Computed values

| Compound | Case | Theory | Remark | Closest F–Cu contact distance to the surface [Å] | Maximum F–Cu bond distance to the substrate [Å] | Height along the surface normal, measured from the adsorbate-free slab's topmost heavy atom [Å] |
|---|---|---|---|---|---|---|
| bare Cu(111) | F atom (bonded to 3 Cu of the surface; one of 2 alike) of reacted XeF2 (split into Xe (with no bond to the surface) and 2 × F (on Cu)), coverage 1.14 per nm² | r²SCAN+rVV10 | other products may be lower | 2.05 | 2.08 | 1.4 |